Computed values

| formula | symmetry | system | functional | work function [eV] |
|---|---|---|---|---|
| CaSr2Ba(100) slab | Fm-3m, no. 225 | terminated by a half layer of Sr over BaCa | r2SCAN meta-GGA | 2.51 |
| Ag3Sb | Pmmn | (010) surface, ending in 2 Ag over AgSb | r2SCAN meta-GGA | 4.05 |
| Ir2NbTi(001) slab | P4/mmm, no. 123 | terminated by Nb over Ir | r2SCAN meta-GGA | 4.78 |
| C15 V2Ta(100) slab | - | terminated by a half layer of V over Ta | r2SCAN meta-GGA | 3.86 |
| Sr2Sb(101) slab | I4/mmm, no. 139 | terminated by Sr over Sb | r2SCAN+rVV10 | 2.32 |
| ZrPdSb | Pnma | (001) surface, ending in Pd over Sb | r2SCAN meta-GGA | 4.24 |
| L21 InCu2Sc(111) slab | - | terminated by a half layer of Cu over Sc | r2SCAN meta-GGA | 3.63 |
| MnLaSi2(150) slab | Cmcm, no. 63 | terminated by Mn over Si | r2SCAN meta-GGA | 3.62 |
| Bi2Ge3Te6 | R3m | (01-18) surface, ending in Te over Bi, Te, Bi, Te, Ge and Te | r2SCAN+rVV10 | 4.39 |
| Bi5La6Te(010) slab | C2/m, no. 12 | terminated by La2BiTe over La2Bi2 | r2SCAN+rVV10 | 3.03 |
| GaNi2Y2(101) slab | Immm, no. 71 | terminated by a half layer of Ga over Y | r2SCAN meta-GGA | 3.13 |
| Al2GaIr2NiTi3(010) slab | Amm2, no. 38 | terminated by Al over Ir | r2SCAN meta-GGA | 4.59 |
| Ni2Fe(100) slab | C2/m, no. 12 | terminated by FeNi over 2 Ni | r2SCAN meta-GGA | 4.11 |
| PbTi2C MAX phase(0001) slab | - | terminated by Ti over C | r2SCAN meta-GGA | 4.48 |
| Bi6MgNb3O18 | P1 | (100) surface, ending in O over O, Bi and MgO2 | r2SCAN meta-GGA | 6.25 |
| rammelsbergite (NiAs2) | Pnnm | (100) surface, ending in As over Ni | r2SCAN meta-GGA | 4.83 |
| InSc2YO(101) slab | P4/mmm, no. 123 | terminated by YSc over ScInO | r2SCAN meta-GGA | 2.91 |
| HgAs2 | C2/m | (001) surface, ending in As over Hg | r2SCAN+rVV10 | 4.43 |
| UMn2Ge2 | I4/mmm | (001) surface, ending in U over Ge | r2SCAN meta-GGA | 2.88 |
| PbSe2 | I4/mcm | (112) surface, ending in Se over Pb2Se2 | r2SCAN+rVV10 | 4.49 |
| Sn3InIr2Ba2(100) slab | Cm, no. 8 | terminated by a half layer of Ba over Ba and 2 Sn | r2SCAN meta-GGA | 2.06 |
| Fe21Mn2B6(100) slab | Fm-3m, no. 225 | terminated by B over 4 Fe | r2SCAN meta-GGA | 4.50 |
| Ta3SiN4 | Pm-3m | (210) surface, ending in TaSiN2 over Ta2N2 | r2SCAN meta-GGA | 4.20 |
| ZrMg7(001) slab | I4/mmm, no. 139 | terminated by Mg over Mg | r2SCAN meta-GGA | 3.48 |
| Mn4As3(001) slab | C2/m, no. 12 | terminated by Mn over As and As | r2SCAN meta-GGA | 4.45 |
| La8Ge3Se5(01-12) slab | R-3m, no. 166 | terminated by La4GeSe3 over La4Ge2Se2 | r2SCAN+rVV10 | 2.85 |
| In5NiCa(001) slab | P4/mmm, no. 123 | terminated by CaIn over 2 In | r2SCAN meta-GGA | 3.13 |
| half-Heusler SnAuY(311) slab | - | terminated by a half layer of Au over Y | r2SCAN meta-GGA | 3.07 |
| Ni3FeCa2Ge4(001) slab | P-4m2, no. 115 | terminated by a half layer of Ca over Ni | r2SCAN meta-GGA | 2.31 |
| Ge3Si | P-4m2 | (101) surface, ending in GeSi over 2 Ge | r2SCAN meta-GGA | 4.99 |
| Ti3Zn3N | Fd-3m | (111) surface, ending in N (out of Zn3N) over Zn | r2SCAN meta-GGA | 4.20 |
| Fe5ZrP3(100) slab | Pnma, no. 62 | terminated by Fe over P | r2SCAN meta-GGA | 4.34 |